First-principles data

Calculations on BaSr3SnGe3 (Pmm2) with HISS yield a DOS within ~0.2 eV of EF of 0.251 states/eV per atom.